Computed values

When an O atom (bonded to 1 Ga and 2 Zn; 1.47 Å from the defect) at interstitial H (charge -1; as a hydroxyl; nearest metals Ga at 2.3 Å, Zn at 2.4 Å, Zn at 2.6 Å, Zn at 2.7 Å and Zn at 2.9 Å) in non-crystalline Ga-Zn oxide of metal composition Ga:Zn = 1:1 is calculated with HSE06 on r2SCAN geometries (remark: such values missed their lab check; a learned potential made the glass; metals trap two of the electrons), the nuclear quadrupole coupling constant C_Q of ¹⁷O is -4.53 MHz. We ran PBEsol on r2SCAN geometries on an Au atom dissolved interstitially in amorphous Ru80P20 (optimized from starting points in the largest free-volume pockets, avg. over sites) (remark: the same calculation in r2SCAN missed its lab check; a learned potential made the glass; other atoms move most in some hops; single hops understate the barrier to diffusion) and found that its lowest hopping barrier (single jump) is 1.71 eV. We ran r2SCAN+rVV10 on the reaction Hf-N + HCl → Hf-Cl + H-N of one molecule with one Hf-N bond in amorphous Hf2Si2O5N2 network (at one 2.12 Å bond picked for a low transition state, with the attacked Hf bonded to 3 O and 2 N, and the leaving N to 1 Si and 2 Hf at angles of 99° and 135° to the bond, with the molecule beside it, before it reacts) (remark: a learned potential made the glass) and found that its attacked-Hf Bader charge is 2.54 e, its Bader charge of the leaving nitrogen is -1.93 e, its q_Bader(Cl of the molecule) is -0.36 e and its Bader charge on the transferred H atom is 0.36 e. When Zn on Hf's site near the interface of amorphous HfO2 on amorphous In3GaZn2O8 (0.9 Å into the amorphous HfO2 from interface 2, at a site bonded to 8 O) is calculated with HSE06 (remark: one site in one model; includes a wider rearrangement of the stack; involves a charge at which the stack's own anions bond to each other; this method missed its lab check), the (0/-2) charge transition level above the VBM of amorphous In3GaZn2O8 is 1.68 eV, the (0/-2) charge transition level below the CBM of amorphous In3GaZn2O8 is 0.59 eV, the (0/-2) charge transition level above the VBM of amorphous HfO2 is 1.63 eV and the (0/-2) charge transition level below the CBM of amorphous HfO2 is 3.93 eV. When gaseous RuH(iPr-amd)(CO)2 (name: dicarbonyl(N,N'-diisopropylacetamidinato)hydridoruthenium) is calculated with G0W0@ωB97X-D3(BJ)//ωB97X-D3(BJ) (remark: not checked against measurements), the electron binding energy of occupied level 31, numbered downward from the highest with degenerate levels taken together is 34.1 eV. When CO2/RuAl(110) with mixed Al/Ru termination is calculated with RPBE//rev-vdW-DF2 (remark: the same calculation in rev-vdW-DF2 missed its lab check), the chemisorption or physisorption energy (negative if bound) is 0.13 eV and the formation energy relative to H2O(g), CH4(g) and H2(g) is 2.15 eV. We ran RPBE on r2SCAN geometries on substitutional Nb on the W site in amorphous W4N (averaged over sites) (remark: not checked against measurements; a learned potential made the glass; only 2 sites gave a value; sites were chosen for an easy hop of the host's atom) and found that its binding energy to a neighboring W vacancy (positive = attractive) is 0.13 eV and its ΔQ relative to W self-diffusion (ΔE_m − E_b, vacancy mechanism, E_b > 0 for attraction) is -0.71 eV. We ran r2SCAN molecular dynamics on the recoil ejection of F from the surface of H/Si(110) (initially one H atop each surface Si) with 0.8 × 10¹⁴ cm⁻² of added HF (topmost F, bonded to 1 surface Si atom, initial velocity along the outward normal, 1.25 nm² supercell, T = 0 K) (remark: this method missed its lab check on differences between elements' cohesive energies; from the kinematics of one elastic head-on hit from behind, so not a sputtering threshold) and found that its minimum incident He ion energy to reach the recoil threshold is 12.3 eV, its minimum incident Ne ion energy to reach the recoil threshold is 7.06 eV, its minimum incident Ar ion energy to reach the recoil threshold is 8.08 eV, its minimum incident Kr ion energy to reach the recoil threshold is 11.7 eV, its minimum incident Xe ion energy to reach the recoil threshold is 16.0 eV and its minimum electron kinetic energy needed to reach the recoil threshold is 57.8 keV. When the complex formed by a gallium vacancy defect and a boron dopant on a gallium site in wurtzite GaN (space group P6_3mc, hexagonal) (charge -1, C1 symmetry, local vibrational mode: the 3rd highest of 6 found about its light atoms, in a phonon gap) is calculated with HSE06 at r2SCAN's lattice (remark: its lab check passed, but had no case like this), the mode frequency (harmonic) is 480 cm⁻¹. We ran PBEsol ΔSCF on r2SCAN+rVV10 geometries on an O atom (bonded to C and Al, and to Hf of the surface) of intact adsorbed AlMe2(OiPr) on clean monoclinic HfO2(001) surface (surface concentration Γ = 0.95 nm⁻²) (remark: not checked against measurements; the surface is metastable, as it has a lower form; at best metastable, as a reacted form is lower; a bond of the surface opens) and found that its O 1s binding energy shift relative to O bonded to C and Al in gas-phase AlMe2(OiPr) is 0.71 eV. When the band of the torsion of CH3 bonded to three Ru (mixed with the rock of CH3 bonded to three Ru; one mode per cell) at the reacting site after the step SiMe3* → SiMe2* + Me* (earlier: SiMe3(NMe2) dissociates at its bond to NMe2) on bare Ru(0001) (1.0 nm² cell) is calculated with r2SCAN+rVV10 (remark: the product may have lower forms), the share of the assigned vibration in the band is 64 %. When a Ga atom (bonded to 5 O; 3.28 Å from the defect) at an O vacancy holding two H (charge 0; as two H on metals; the missing O was bonded to 3 Ga; nearest metals Ga at 1.9 Å, Ga at 2.2 Å, Ga at 2.6 Å, Ga at 2.7 Å and Ga at 2.9 Å) in amorphous Ga2O3 is calculated with r2SCAN (remark: such values missed their lab check; a learned potential made the glass; the sign means little, as η is near 1), the ⁷¹Ga NMR quadrupolar coupling parameter C_Q is -11.9 MHz and the quadrupole asymmetry parameter η is 0.93.